- diindium tritelluride (Cc): r2SCAN+rVV10 hole effective mass in the heaviest direction 2.92 m_e, VB1–VB2 splitting at the VBM 0.33 eV, minimum energy separation to the next conduction band for states near the CBM 0.06 eV, smallest energy separation to the next band among states near the valence band maximum 0.25 eV [lab value: In2Te3 (F-43m): hole mass = 1.23 m_e (300 K)]
- Sc2Rh2IrZn (P-3m1): DFT-r2SCAN enthalpy of formation -0.92 eV atom⁻¹
- LiZn2Ge (Fm-3m): DFT-r2SCAN atomic volume 15.5 Å³/atom
- Al2VO4(PO4) (C2): DFT-r2SCAN net magnetization 0.00 μB per atom
- LiNi2FeO4 (I4/mmm): DFT-HSE06 net magnetization 0.00 μB per atom
- Cs3TlBr4 (Pmm2): r2SCAN+rVV10 calculated bandgap 3.81 eV
- AgScS2 (P3_121): DFT-r2SCAN atomic volume 19.8 Å³/atom
- LuBe5 (P6/mmm): DFT-r2SCAN calculated bandgap 0.00 eV
- RuCuBe2 (Fm-3m): DFT-r2SCAN r.m.s. velocity on the Fermi surface 7.15 10⁵ m/s
- LiSbS2 (Cc): r2SCAN+rVV10 calculated Kane energy at the minimum direct band gap 1.20 eV, calculated optical absorption edge minus bandgap 0.04 eV
- Mo4Ni3Al5B4 (Pmmm): a learned potential, Reuss's bound at 300 K, on a structure that the potential relaxed and DFT didn't MLFF Reuss bound on the bulk modulus at T = 300 K 196.9 GPa
- BaPbGa4O8 (Imm2): a calculation of effective masses (r2SCAN on HSE06's structure, without spin-orbit coupling) effective hole mass m_h* along the direction of smallest mass 5.31 m_e, hole effective mass in the heaviest direction 10.09 m_e, VB1–VB2 splitting at the VBM 0.89 eV, minimum energy separation to the next conduction band for states near the CBM 0.86 eV, smallest energy separation to the next band among states near the valence band maximum 0.74 eV